Calculated properties

[r²SCAN] Ni5CoS8 (No. 216): B_0 = 92 GPa
[r²SCAN] Y2PtCuAl4 (No. 38): B_0 = 99 GPa
[r2SCAN+U] BiCrGeO6 (No. 102): B_0 = 204 GPa
[r2SCAN+rVV10] B2 CsBr: B_0 = 18 GPa [measured: bulk modulus = 15.8 GPa (single crystal, 286 K, from single-crystal elastic constants)]
[r²SCAN] Sc4PtC2 (No. 63): B_0 = 126 GPa
[r2SCAN+U] CoCrGeO6 (No. 102): B_0 = 253 GPa
[r2SCAN+rVV10] PdSO3 (No. 11): B_0 = 49 GPa
[r2SCAN+rVV10] Cs5Nb2S4Cl9 (No. 71): B_0 = 19 GPa